Simulation summary

| compound | symmetry | case | theory | result |
|---|---|---|---|---|
| ordered Ta0.75Nb0.25Sn2 | P422 | - | DFT (r2SCAN) | DOS near EF (about ±0.4 eV) 0.520 states/eV per atom; ΔE_mix vs. I4/mcm TaSn2 and I4/mcm NbSn2 -0.913 meV atom⁻¹ |
| L12 MnPt3 | Pm-3m | Sb replacing Pt, sublattice concentration 1/24 | hybrid DFT (HSE06) | DOS near EF (about ±0.4 eV) 0.435 states/eV per atom; spin polarization P close to the Fermi level 6.19 %; largest single-site spin moment (m_max) 4.377 Bohr magnetons |